Simulation summary

crystal & case & method & remark & excess potential energy ΔE$_{pot}$ over the pristine lattice at the trajectory's highest-energy snapshot [eV] \\
\hline
BN (boron nitride) & recoil event initiated on the boron sublattice, hexagonal BN structure, bonded to 3 N, 192-atom cell at 0 K, at r2SCAN+rVV10's lattice, kicked along [1 -0.49 -0.51 -0.02], 31° from pointing at a bonded neighbour, on a line that passes 0.1 Å from the B atom 2.5 Å ahead, one trajectory after a recoil of 67.5 eV & HSE06 on r2SCAN geometries & not checked against measurements & 50.28 \\